DFT results

vdW-DF3-opt1 gives monoclinic ZrTeS4 (P2/m) a volume of 23.3 Å³ per atom.
MACE-MPA-0 (machine-learned potential) predicts that monoclinic YAgSSe (P21) (at 2 GPa) has a volume of 22.7 Å³ per atom.
PBEsol gives tetragonal BaPt2P (I41/amd) (+3% biaxial strain in the (110) plane) a volume of 26.1 Å³ per atom.
PBEsol predicts that monoclinic Pt5Ni7 (P2) has a volume of 12.5 Å³ per atom.
MEAM (force field) predicts that orthorhombic Mn6FeCo5 (Immm) has a volume of 11.5 Å³ per atom.
PET-OMAD-S+D3(BJ) (machine-learned potential) predicts that monoclinic As3N5 (C2/c) (at 15 GPa) has a volume of 11.5 Å³ per atom.
PBEsol+D3 predicts that monoclinic Sr2LuInTe4 (P2/m) has a volume of 32.6 Å³ per atom.
HSE03 gives orthorhombic CoRu2 (Cmcm) a volume of 12.3 Å³ per atom.